First-principles data

Y₄AsSe₃ [Pm3̄m] by AM05 => near-Fermi-level density of states (DOS, window half-width ≈ 0.4 eV) 0.453 states/eV per atom
Mg₂YAg [F4̄3m], neutral C interstitial, 32 atoms per supercell by r2SCAN => near-Fermi-level density of states (DOS, window half-width ≈ 0.4 eV) 0.478 states/eV per atom
Hf₄NiGe [I422], neutral Hf-on-Ni antisite defect, 24 atoms per supercell by r2SCAN => avg. 1NN radial relaxation around the defect (+ outward, − inward) 0.111 Å, maximum displacement of a host atom from its unrelaxed position 0.125 Å
Ti₃Nb₂Ru₅ [P4/mmm], (110) face, 8.7-Å-thick slab by HSE06 => WF 4.59 eV
BaScSn [P4/nmm], (100) face, 5.0-Å-thick slab by HSE06 (remark: doubtful: it includes the strain energy of another functional's geometry) => γ_surf 0.71 J m-2
SrNi₄Sn₂ [I4/mcm], (101) face, 13.7-Å-thick slab by SG4 => near-Fermi-level density of states (DOS, window half-width ≈ 0.2 eV) 0.733 states/eV per atom
Co2PtPd [P4/mmm], (110) surface, 9.3 Å film by r2SCAN => mean distance to the closest neighbouring atom 2.604 Å, slab thickness between the outermost nuclei 7.731 Å, shortest interatomic distance d_min 2.557 Å
Sn₃Ge₃Si [Cm] by HSE06 => near-Fermi-level density of states (DOS, window half-width ≈ 0.4 eV) 0.023 states/eV per atom
Nb₈W [I4/mmm], (110) face, 6.9-Å-thick slab by GAM (remark: doubtful: it includes the strain energy of another functional's geometry) => γ_surf 2.65 J m-2
BaRuPF [P4/nmm], (100) surface, 10.2 Å film by PBEsol => WF 3.40 eV
In₇GaSe₈ [R3m], 2D form, 2L by HISS => calculated lowest direct band-gap energy E_dir 2.151 eV
Nb₅Ru₃ [P4/mmm], neutral Ru-site vacancy (site 1 of 2), 32 atoms per supercell by r2SCAN => avg. 1NN radial relaxation around the defect (+ outward, − inward) -0.062 Å, maximum displacement of a host atom from its unrelaxed position 0.116 Å
Ni4CuAl5 [P4/mmm], (101) surface, 8.5 Å film by r2SCAN => WF 4.42 eV
AuCuSn₂ [P1], neutral Sn self-interstitial, supercell size: 24 atoms, reference: pure elements by r²SCAN+D3(BJ) (remark: doubtful: it includes the strain energy of another functional's geometry) => formation enthalpy 1.15 eV
ScS [P63/mmc], (11-20) surface, 5.4 Å film by PET-MAD-S 1.6 (machine-learned potential) => γ_surf 1.25 J m-2
BaN₃Cl [P2₁/m], neutral N-site vacancy (2-fold site), 30 atoms per supercell by HSE06 => avg. 1NN radial relaxation around the defect (+ outward, − inward) -0.591 Å, maximum displacement of a host atom from its unrelaxed position 0.742 Å
La5Ge2Te [Fmmm], Sn substituting for Ge (site 2 of 2), 1 in 8 by HSE06 => substitution energy E_sub 0.22 eV
KZnP, (112̄0) thin film, ≈8 Å thick, K → Cs substitution at the outermost K sites by r2SCAN => calculated lowest direct band-gap energy E_dir 1.643 eV
L12 MnPt3 [Pm-3m] by HSE06 => magnetic moment per atom 1.24 Bohr magnetons per atom; vs experimental value: saturation moment per atom 1.03 μB (Cu3Au type, 77 K)
Co₄Ni [Immm], (001) face, 18.3-Å-thick slab by HSE06 => calculated band gap 0.00 eV
Sr₂Ni₄GeSi [P3̄m1], (101̄0) face, 3.5-Å-thick slab by r2SCAN => mean distance to the closest neighbouring atom 2.457 Å, slab thickness between the outermost nuclei 2.231 Å, shortest interatomic distance d_min 2.269 Å
NiCuAl₂ [Cm], neutral Ni-on-Al antisite defect (next to 9 Al and 3 Ni), 36 atoms per supercell by r2SCAN => near-Fermi-level density of states (DOS, window half-width ≈ 0.4 eV) 0.531 states/eV per atom
Y₃Ru₂Au [P4/mmm] by PBEsol => near-Fermi-level density of states (DOS, window half-width ≈ 0.4 eV) 0.508 states/eV per atom
CdTe (cadmium telluride) [Pbca] by PET-OMat-S+D3(BJ) (machine-learned potential) (remark: doubtful: it relaxed to a cell whose proportions differ from the given one's by over 8%) => enthalpy of formation -0.30 eV per atom; vs experimental value: CdTe (zincblende, F-43m): formation enthalpy -22.1 kcal/mol, or -0.479 eV/atom
YScPd [P31m], Zn substituting for Sc, 1 in 9 by MACE-MPA-0 (machine-learned potential) => substitution energy E_sub -0.37 eV
Nb4VN5 [P-6m2], H substituting for N (site 2 of 3), 1 in 20 by r²SCAN-L (remark: doubtful: it includes the strain energy of another functional's geometry) => substitution energy E_sub 4.52 eV
Cu2CrS4 [P-42m], sheet, 1 layer by HSE06 (remark: doubtful: the run may have ended in a false, metastable or unconverged electronic or spin state) => IP 6.02 eV
Mg₂HgSe₃ [Cc], (010) face, 12.7-Å-thick slab by HSE06 => γ_surf 0.32 J m-2
Cd₂Hg₂ZnTe₅ [I4̄m2], (100) face, 6.8-Å-thick slab by BEEF-vdW => electron affinity 4.26 eV
Th2Al2C3 [Pnnm], Ba substituting for Th, 1 in 8 by r2SCAN => substitution energy E_sub 3.54 eV
SbTe [P3̄m1], Pd replacing Sb (site 2 of 3), substitution level 1/24 by vdW-DF-cx (remark: doubtful: it includes the strain energy of another functional's geometry) => substitution energy E_sub 0.11 eV
In₂Ga₃As₂Sb₃ [Imm2], (010) face, 8.6-Å-thick slab by PBEsol => calculated lowest direct band-gap energy E_dir 0.347 eV